First-principles data

| Compound | Symmetry | Functional | Result | measured |
|---|---|---|---|---|
| Ca2MnTeO6 | P21/c | r2SCAN+U | maximum magnetic moment on an individual atom 4.21 μB; spontaneous magnetization 0.00 T; energy advantage of parallel spin alignment over the best alternative arrangement -17 meV per magnetic atom | - |
| monoclinic zirconia | - | r²SCAN | theoretical density 5.78 g cm⁻³; E_compound − E_competing phases -364 meV/atom; E_coh per atom 7.53 eV atom⁻¹ | density 5.85 g/cm³ (baddeleyite), cohesive energy 7.59 eV per atom (atomization enthalpy at 298 K, from measured heats, thermochemical cycle) |